Simulation summary

chalcopyrite AgAlSe2, Mn atom occupying an Al lattice site, in the growth that favours it most
functional: r²SCAN with HSE06 band edges
remark: further charges may be stable
defect formation energy with E_F halfway between the VBM and CBM: 0.20 eV